Calculated properties

cubic In$_4$GeS$_4$ (space group No. 205), rhodium substitutional on germanium / r2SCAN, against HSE06's band edges / donor ionization energy ΔE$_D$ from the conduction band edge 0.98 eV / depth of the deepest CTL from the closest band edge 0.98 eV
HP3-SiS$_2$, vanadium substitutional on silicon / r2SCAN, against HSE06's band edges / donor ionization energy ΔE$_D$ from the conduction band edge 3.15 eV / defect acceptor level above the valence band edge 2.23 eV / depth of the deepest CTL from the closest band edge 1.97 eV
α-Y$_2$Si$_2$O$_7$ (space group No. 2), sulfur interstitial defect / r2SCAN, against HSE06's band edges / donor ionization energy ΔE$_D$ from the conduction band edge 4.22 eV / defect acceptor level above the valence band edge 3.56 eV / depth of the deepest CTL from the closest band edge 2.98 eV
triclinic ZnCaSi$_3$O$_8$ (space group No. 2), fluorine interstitial defect / r2SCAN, against HSE06's band edges / donor ionization energy ΔE$_D$ from the conduction band edge 4.84 eV / defect acceptor level above the valence band edge 1.25 eV / depth of the deepest CTL from the closest band edge 1.25 eV